According to HSE06, H_i point defect near the interface of a-HfO₂ on a-SiO₂ (amorphous SiO₂ layer, 2.3 Å away from interface 2, bonded to 1 oxygen when the charge is +1 and to 1 silicon when it is -1) (remark: one site in one model; a metastable level; includes a wider rearrangement of the stack; the H stays a proton, with its electrons on the stack's own atoms; its depth differs with its charge; this method missed its lab check; includes rebonding) has a vertical level above valence band of amorphous HfO2 (charge 0 to +1) of 1.20 eV, a relaxation energy after the vertical transition (charge 0 to +1) of 3.93 eV and a mass-weighted displacement ΔQ between the charge states (+1/0) of 13.9 amu^½ Å.